First-principles data

A (11-20) slab of rhombohedral GaP6Sb (space group R3m) (10.9 Å thick) was studied in GGA-PBEsol, where its N(E) within ~0.2 eV of EF equals 0.185 states/eV per atom.